Computed values

| compound | symmetry | system | method | result |
|---|---|---|---|---|
| La5Ge4 (lanthanum germanide) | No. 62 | - | DFT (r2SCAN) | shear modulus μ 27 GPa; Young modulus 70 GPa |
| YScO3 (yttrium scandium oxide) | No. 73 | fluorine in an interstitial position (F_i) | r2SCAN, against HSE06's band edges | position of the defect's donor level below E_CBM 4.26 eV; depth of the deepest CTL from the closest band edge 1.35 eV; acceptor CTL w.r.t. VBM 1.35 eV |
| intermetallic Li9BaPd3 | No. 12 | - | DFT (r2SCAN) | formation energy per atom -0.2 eV atom⁻¹ |
| W26Os | Im-3m | no spin | DFT (r2SCAN) | calculated density 19.29 g/cm^3; cohesive energy of the solid 7.94 eV atom⁻¹; DOS(EF) 0.488 per eV per atom |
| CdZn2Se3 | Cc | Tl on Zn's site | r2SCAN+rVV10, against HSE06's band edges | position of the defect's donor level below E_CBM 0.59 eV; depth of the deepest CTL from the closest band edge 0.59 eV |
| SrMgZr7O16 | P1 | - | r2SCAN0 | formation energy per atom -3.7 eV atom⁻¹ |
| HoP5 (holmium phosphide) | No. 11 | - | the study of doping limits (r2SCAN, against HSE06's band edges) | CBM energy minus n-type Fermi-level pinning energy -1.136 eV |
| Mg3NpN4 (magnesium neptunium nitride) | No. 13 | - | DFT (r2SCAN) | bulk elastic modulus 152 GPa |